Computed values

Compound	Symmetry	System	Method	E_surf [J m-2]
HgXe7I8F56	C2/m	(100) surface	r2SCAN+rVV10	0.24